BaCuAgO2 (space group C2/c)
functional: r2SCAN+rVV10
remark: doubtful: it includes the strain energy of another functional's geometry
mixing energy relative to BaAg2O2 and BaCu2O2 in the I41/amd structure: -10.67 meV per atom